Simulation summary

## ScCuSe$_{2}$ (Pnma)
PET-OMat-S (machine-learned potential) results
G$_{VRH}$: 30.82 GPa
VRH Young's modulus: 79.03 GPa
Poisson's ratio (Hill): 0.282
polycrystalline P-wave velocity: 4.393 km s⁻¹
polycrystalline transverse sound velocity: 2.420 km s⁻¹
Θ$_{D}$ (elastic): 290.9 K

## Ag$_{2}$CuAl$_{4}$ (P4/mmm)
PET-MAD-S 1.6 (machine-learned potential) results
G$_{VRH}$: 29.09 GPa
VRH Young's modulus: 79.49 GPa
C$_{11}$: 160.9 GPa
C$_{12}$: 46.67 GPa
C$_{13}$: 89.73 GPa
C$_{33}$: 117.7 GPa

## YScIn$_{2}$N$_{4}$ (P4mm)
SevenNet-l3i5+D3(BJ) (machine-learned potential) results
G$_{VRH}$: 97.59 GPa
VRH Young's modulus: 248.3 GPa
C$_{11}$: 303.9 GPa
C$_{12}$: 105.9 GPa
C$_{13}$: 124.3 GPa
C$_{33}$: 322.2 GPa

## La$_{2}$Au (R-3m)
PET-OMat-S (machine-learned potential) results
G$_{VRH}$: 8.51 GPa
VRH Young's modulus: 23.52 GPa
C$_{11}$: 45.17 GPa
C$_{12}$: 34.25 GPa
C$_{13}$: 27.08 GPa
C$_{33}$: 37.36 GPa

## Eu$_{2}$Fe$_{4}$AsP$_{3}$ (Amm2)
PET-OMat-S (machine-learned potential) results
G$_{VRH}$: 56.09 GPa
VRH Young's modulus: 137.0 GPa
Poisson's ratio (Hill): 0.221
polycrystalline P-wave velocity: 4.628 km s⁻¹
polycrystalline transverse sound velocity: 2.770 km s⁻¹
Θ$_{D}$ (elastic): 363.7 K

## Mg2Zn3Se5 (I-4m2)
PET-OMAD-S (machine-learned potential) results
G$_{VRH}$: 20.64 GPa
VRH Young's modulus: 55.01 GPa
C$_{11}$: 89.47 GPa
C$_{12}$: 27.72 GPa
C$_{13}$: 46.08 GPa
C$_{33}$: 74.31 GPa

## Sn2HfGeN4 (Cm)
PET-MAD-S 1.6 (machine-learned potential) results
G$_{VRH}$: 52.03 GPa
VRH Young's modulus: 132.8 GPa
Poisson's ratio (Hill): 0.276
polycrystalline P-wave velocity: 4.776 km s⁻¹
polycrystalline transverse sound velocity: 2.656 km s⁻¹
Θ$_{D}$ (elastic): 354.5 K

## NaLiSeO$_{4}$ (I-4)
DFT-PBEsol results
G$_{VRH}$: 10.62 GPa
VRH Young's modulus: 28.70 GPa
C$_{11}$: 50.24 GPa
C$_{12}$: 26.35 GPa
C$_{13}$: 26.90 GPa

## TiMoN2 (Pmmn)
PET-OMat-S (machine-learned potential) results
G$_{VRH}$: 171.6 GPa
VRH Young's modulus: 432.7 GPa
Poisson's ratio (Hill): 0.261
polycrystalline P-wave velocity: 8.521 km s⁻¹
polycrystalline transverse sound velocity: 4.846 km s⁻¹
Θ$_{D}$ (elastic): 750.4 K

## Pd$_{3}$In$_{2}$S$_{2}$ (R-3m)
PET-OMAD-S (machine-learned potential) results
G$_{VRH}$: 31.43 GPa
VRH Young's modulus: 83.43 GPa
C$_{11}$: 118.4 GPa
C$_{12}$: 63.72 GPa
C$_{13}$: 54.44 GPa
C$_{33}$: 143.7 GPa

## CdHfSb (P4/nmm)
PET-OMat-S (machine-learned potential) results
G$_{VRH}$: 29.15 GPa
VRH Young's modulus: 76.59 GPa
C$_{11}$: 84.76 GPa
C$_{12}$: 53.39 GPa
C$_{13}$: 52.35 GPa
C$_{33}$: 148.2 GPa

## BaCdGa$_{2}$Al (I-4m2)
PET-MAD-S 1.6 (machine-learned potential) results
G$_{VRH}$: 35.05 GPa
VRH Young's modulus: 85.19 GPa
C$_{11}$: 91.80 GPa
C$_{12}$: 22.00 GPa
C$_{13}$: 35.03 GPa
C$_{33}$: 80.77 GPa

## BaMgPt2Al (I-4m2)
PET-MAD-S 1.6 (machine-learned potential) results
G$_{VRH}$: 30.16 GPa
VRH Young's modulus: 79.58 GPa
C$_{11}$: 112.5 GPa
C$_{12}$: 48.24 GPa
C$_{13}$: 59.55 GPa
C$_{33}$: 100.8 GPa

## Fe$_{2}$CoIr$_{6}$ (P-31m)
SevenNet-l3i5 (machine-learned potential) results
G$_{VRH}$: 111.8 GPa
VRH Young's modulus: 288.6 GPa
highest Γ-point phonon frequency of the simulation cell: 298.6 cm^-1
excess enthalpy over a mechanical mixture of P-3m1 FeIr$_{2}$ and P-3m1 CoIr$_{2}$: 0.733 meV per atom
Poisson's ratio (Hill): 0.290
polycrystalline P-wave velocity: 4.571 km s⁻¹

## GaBAsSb (Cc)
DFT-PBEsol results
G$_{VRH}$: 59.74 GPa
VRH Young's modulus: 145.1 GPa
Poisson's ratio (Hill): 0.215
hardness (Vickers, empirical estimate): 9.020 GPa
polycrystalline P-wave velocity: 5.333 km s⁻¹

## YRuGa$_{5}$ (P4/mmm)
MACE-MPA-0 (machine-learned potential) results
G$_{VRH}$: 49.22 GPa
VRH Young's modulus: 123.0 GPa
C$_{11}$: 153.2 GPa
C$_{12}$: 31.46 GPa
C$_{13}$: 58.82 GPa
C$_{33}$: 132.8 GPa